{"compound": "low-density a-InGaZnO4 model with ρ = 4.75 g·cm⁻³", "system": "O atom (neighbours Ga at 1.78 Å (which has 4 O), Zn at 2.03 Å (4 O), In at 2.07 Å (4 O)), pristine, quenched model 3, 1 eV broadening, energies calibrated against the measured ZnO peak", "method": "r2SCAN with a full core hole", "remark": "such values missed their lab check; a learned potential made the glass", "oxygen K-edge photoabsorption onset (defined by σ reaching 0.25 Mb) [eV]": 531.72, "center of mass of the O K-edge XAS spectrum between 528 and 548 eV [eV]": 538.63, "O K-edge NEXAFS peak position (1st of 3) [eV]": 533.6, "O K-edge absorption peak energy (2nd of 3 peaks) [eV]": 536.1, "O K-edge XANES peak position (peak 3 of 3) [eV]": 544.2}